Calculated properties

Within EV93, W$_2$Si$_3$ (C2/m) is found to have a density of states within about 0.2 eV of the Fermi energy of 0.450 states/eV per atom. Within PET-MAD-S 1.6 (machine-learned potential), Be$_2$Cd$_3$SSe$_4$ (I$\bar{4}$m2) is found to have a bulk modulus of 60 GPa. Within DFT (PBEsol), tetragonal perovskite SrHfO$_3$ (at 3 GPa) (remark: doubtful) is found to have a hole effective mass (harmonic mean over directions) of 2.442 m_e. MgZn$_3$S$_3$Te (P3m1) was studied in DFT-LDA, where its hole effective mass (harmonic mean over directions) equals 0.296 m_e.